## rhombohedral CdO₂Sr in R3̄m
r²SCAN results
remark: doubtful: it includes the strain energy of another functional's geometry
formation energy: -2.07 eV atom⁻¹

## RbMgLaMoO6 in F-43m
PBE results
formation energy: -2.46 eV atom⁻¹

## HfSiCSn in P3m1
rev-vdW-DF2 results
formation energy: 0.29 eV atom⁻¹

## Co$_5$Fe$_3$ in Amm2, No. 38
PBEsol results
formation energy: 0.08 eV atom⁻¹